MoCrAl (I4mm, no. 107) by DFT (PBE) (remark: doubtful) => softest optical mode frequency at q = 0 (negative if unstable) 179.0 cm^-1
β-GaS, two-dimensional structure, 3L by r²SCAN+D3(BJ) => theoretical minimum vertical band gap 2.572 eV; vs measured: bulk GaS (P63/mmc): smallest direct gap 2.8 eV (298 K, approximate one-photon absorption edge)
B1 RbCl (0 0 1) surface, thickness t = 9.8 Å by DFT (PBE) => theoretical minimum vertical band gap 4.807 eV; vs measured: bulk RbCl (NaCl type, Fm-3m): band gap 8.2 eV
Fe2CoPd (1 1 0) surface (P4/mmm, no. 123), thickness t = 7.6 Å by DFT (PBE) (remark: doubtful: it includes the strain energy of another functional's geometry) => surface energy per unit area 2.22 J/m2
RuNi (R-3m, no. 166) by rSCAN => density of electronic states g(E) within roughly 0.4 eV on either side of the Fermi level 1.332 states/eV per atom
Mg3CTe (Pm-3m, no. 221), neutral interstitial H, supercell size: 35 atoms, reference: pure elements by DFT (PBEsol) => E_f 0.60 eV
CoNi2Si6 (P-3m1, no. 164) by DFT-LDA => density of electronic states g(E) within roughly 0.2 eV on either side of the Fermi level 0.187 states/eV per atom
TaNbAsP (0 1 0) surface (Imm2, no. 44), thickness t = 5.1 Å by PET-OMat-S (machine-learned potential) => surface energy per unit area 2.39 J/m2
CdSb (0 0 1) surface (Pbca, no. 61), thickness t = 13.1 Å by PET-OMat-S (machine-learned potential) => surface energy per unit area 0.23 J/m2
Pb4Te2SSe (Pmmm, no. 47) by DFT (PBEsol) => bulk modulus B 49 GPa
MgCdS2 (P3m1), (11-20) surface, 12.2 Å film by DFT (PBE) => CBM depth below vacuum 4.01 eV
Ba2NbTiO6 (P4/mmm, no. 123), P replacing O (next to 2 Ti), 1/24 substitution by DFT (PBEsol) => density of electronic states g(E) within roughly 0.4 eV on either side of the Fermi level 0.188 states/eV per atom